First-principles data

With PBE0, we obtain for a neutral lithium interstitial in Ba₃Fe₂O₉Ti [P-3m1] (30-atom cell) a net spin moment of the cell of 17 μB and a largest spin moment on one atom of 3.539 μB.

Calculations on La4SeS3 [Pm-3m] with PET-OMat-S (machine-learned potential) yield an energy of formation of -2.11 eV per atom.

Calculations on a (100) slab of scandium nickel borocarbide (ScNi₂B₂C) [I4/mmm] (5.0 Å film) with r2SCAN+rVV10 yield a work function of 4.32 eV.

With r2SCAN+SOC, we obtain for a neutral B interstitial in HfPdZn4 [P6/mmm] (36-atom cell) a density of states within about 0.4 eV of the Fermi level of 0.306 states/eV per atom.